{"formula": "adsorbed HCHO on Si-terminated TaSi2(10-12)", "xc": "RPBE//rev-vdW-DF2", "remark": "the same calculation in rev-vdW-DF2 missed its lab check; the surface itself rearranges", "Ead (negative = bound) [eV]": -1.14, "energy of formation from CH4(g), H2O(g) and H2(g) [eV]": 1.23}
{"formula": "SiH4 adsorbed on bare Ge(100), with buckled dimers (p(2×2))", "case": "coverage 0.78 per nm², intact", "xc": "HSE06-D3//r²SCAN+rVV10", "remark": "the same calculation in r2SCAN+rVV10 missed its lab check", "energy of adsorption, negative when adsorption is favorable [eV]": -0.48}